First-principles data

Calculations on triclinic C9H5N in P-1, No. 2 (at 4 GPa) with HSE06+D3(BJ) (remark: doubtful) yield a reciprocal of the direction-averaged inverse hole effective mass of 2.080 m_0.
With DFT-PBEsol, we obtain for hexagonal V4Ni3 in P6/mmm, No. 191 a formation energy of -0.21 eV/atom.
With PBEsol+SOC, we obtain for AlB2-type MnB2 (+3.38% shear, axes [1-100] and [0001]) an electronic DOS in a window of about ±0.4 eV centered on the Fermi energy of 0.270 states/eV per atom, a largest single-site spin moment (m_max) of 2.375 Bohr magnetons and a largest magnitude of the atomic orbital moment μ_L of 0.003 Bohr magnetons. In experiments on unstrained MnB2 (P6/mmm), the ordered moment is 2.6 μB (for Mn, 77 K).
With DFT-r2SCAN, we obtain for orthorhombic Ga2PSb in Pmc2_1, No. 26 a formation energy of -0.31 eV/atom.
With DFT-r2SCAN, we obtain for orthorhombic LaAu in Pnma, No. 62 a formation energy of -0.92 eV/atom.
Calculations on orthorhombic TiCo4Ga3 in Pmmm, No. 47 with MACE-MPA-0 (machine-learned potential) (remark: without LO-TO splitting) yield a maximum zone-center phonon frequency (no LO-TO splitting) of 271 cm^-1.
With DFT-HSE06, we obtain for monoclinic BaYLiSe3 in P2_1/m, No. 11 a CBM effective mass of 0.43 m_0.
Calculations on monoclinic Ba2Bi2O5 in P2_1/c, No. 14 (at 1.5 GPa) with N12 yield a computed energy gap of 1.96 eV.
Calculations on orthorhombic Co3Ga2B2 in Cmmm, No. 65 with HISS yield an electronic DOS in a window of about ±0.2 eV centered on the Fermi energy of 0.306 states/eV per atom.
With PET-OMat-S (machine-learned potential), we obtain for monoclinic Co5Ni7 in C2/m, No. 12 a G_VRH of 98.07 GPa, a VRH-averaged elastic modulus E of 249.8 GPa, a Voigt-Reuss-Hill Poisson ratio ν_VRH of 0.274, a polycrystalline longitudinal sound velocity of 5.892 km/s, an aggregate shear-wave velocity V_S of 3.289 km/s and a Debye temperature from elastic constants of 493.7 K.
With RPA@r²SCAN, we obtain for tetragonal V6WMo in P4/mmm, No. 123 a formation energy of -0.04 eV/atom.
With DFT-PBEsol, we obtain for rhombohedral Sn3PtS7Te in R3m, No. 160 (ε_[0001] = +1%, uniaxial) a reciprocal of the direction-averaged inverse hole effective mass of 0.811 m_0, an E_strain of 0.641 meV per atom and a uniaxial stress (tension positive) of 0.904 GPa.
Calculations on cubic CoPTe in P2_13, No. 198 with PBEsol+DMFT yield a maximum dynamically screened moment of a d shell in the paramagnetic state of 0.000 Bohr magnetons and a largest instantaneous d-shell magnetic moment of 1.329 Bohr magnetons.
Calculations on tetragonal AgPtCuAl5 in P4mm, No. 99 (ε_[001] = -1.5%, uniaxial) with WC yield a computed energy gap of 0.00 eV.
With DFT-PBEsol, we obtain for orthorhombic VNiSi in Pnma, No. 62 (+2.25% shear, axes [001] and [100]) an electronic DOS in a window of about ±0.4 eV centered on the Fermi energy of 0.797 states/eV per atom, an E_strain of 1.910 meV per atom and a τ of 2.296 GPa.
Calculations on rhombohedral CaBi2S4 in R-3m, No. 166 with HSE06+D3(BJ) yield a computed energy gap of 1.74 eV.